Simulation summary

Calculations on the (010) facet of Y6NiBr10 [P-1] (8.1 Å film) with DFT (LDA) yield an ionization energy of 4.37 eV.